(110)-oriented Sr4Mg5La surface in P4/mmm, tetragonal, 8.6 Å film | GGA-PBEsol | surface energy σ 0.60 J/m2
RuPtO4 in P21/c, (010) surface, 9.0 Å film | optB86b-vdW (remark: doubtful: it includes the strain energy of another functional's geometry) | surface energy σ 1.75 J/m2
(100)-oriented IrCuZnGa surface in I-4m2, tetragonal, 5.7 Å film | TM (remark: doubtful: it includes the strain energy of another functional's geometry) | surface energy σ 2.01 J/m2
CaC6 in R-3m, (10-10) surface, 6.2 Å film | r²SCAN+D3(BJ) | surface energy σ 2.72 J/m2
Y6As5Bi in C2/m, (010) surface, 12.4 Å film | r²SCAN | surface energy σ 1.50 J/m2
(001)-oriented La2PtN2 surface in I4/mmm, tetragonal, 12.6 Å film | HSE12+SOC (remark: doubtful: it includes the strain energy of another functional's geometry) | surface energy σ 1.44 J/m2
(010)-oriented CuIn2Se3Cl surface in Cm, monoclinic, 6.1 Å film | LDA (remark: doubtful: it includes the strain energy of another functional's geometry) | surface energy σ 0.59 J/m2
(010)-oriented Cs2NaVO4 surface in P2_1/m, monoclinic, 12.3 Å film | PET-OMAD-S (machine-learned potential) | surface energy σ 0.31 J/m2
(010)-oriented Fr2Na3I5 surface in C2/m, monoclinic, 4.9 Å film | HSE (remark: doubtful: it includes the strain energy of another functional's geometry) | surface energy σ 0.10 J/m2
(100)-oriented HfTiV2O8 surface in Cmmm, orthorhombic, 9.7 Å film | BEEF-vdW (remark: doubtful: it includes the strain energy of another functional's geometry) | surface energy σ 0.70 J/m2
(100)-oriented MgAg2Cu surface in I4/mmm, tetragonal, 8.0 Å film | GGA-PBEsol | surface energy σ 1.20 J/m2
(110)-oriented Heusler TiCu2Al surface, 8.4 Å film | r²SCAN+D3(BJ) | surface energy σ 2.40 J/m2
(001)-oriented MgInBr3 surface in Pnma, orthorhombic, 7.6 Å film | r²SCAN | surface energy σ 0.08 J/m2
(11-20)-oriented Y3C surface in R-3m, rhombohedral, 8.9 Å film | r²SCAN | surface energy σ 1.24 J/m2
(10-10)-oriented Cd5ZnTe6 surface in P31m, trigonal, 20.4 Å film | r²SCAN+rVV10 (remark: doubtful: it includes the strain energy of another functional's geometry) | surface energy σ 0.34 J/m2
SrNiSi2 in R-3m, (10-10) surface, 5.6 Å film | HSE (remark: doubtful: it includes the strain energy of another functional's geometry) | surface energy σ 1.27 J/m2
(001)-oriented Ta2Pt4Ni3 surface in C2/m, monoclinic, 15.1 Å film | EAM (force field) | surface energy σ 2.11 J/m2
kotulskite (PdTe) in P63/mmc, (10-10) surface, 10.8 Å film | r²SCAN | surface energy σ 0.46 J/m2
B20 MnSi in P213, (001) surface, 4.5 Å film | r²SCAN (remark: doubtful: it includes the strain energy of another functional's geometry) | surface energy σ 1.72 J/m2
Ta4Pt5Zn in P4/mmm, (101) surface, 5.6 Å film | PET-OMat-S (machine-learned potential) | surface energy σ 2.16 J/m2
(110)-oriented ordered Mg0.8Zn0.2In surface in P4/mmm, tetragonal, 4.5 Å film | r²SCAN | surface energy σ 0.64 J/m2
TiCoP in Pnma, (010) surface, 7.0 Å film | HSE (remark: doubtful: it includes the strain energy of another functional's geometry) | surface energy σ 2.95 J/m2
(110)-oriented Fe5Ir surface in P4/mmm, tetragonal, 7.9 Å film | HISS (remark: doubtful: it includes the strain energy of another functional's geometry) | surface energy σ 2.21 J/m2
(010)-oriented Y6Rh5Pd surface in Cmmm, orthorhombic, 14.4 Å film | PET-OMat-S (machine-learned potential) | surface energy σ 1.15 J/m2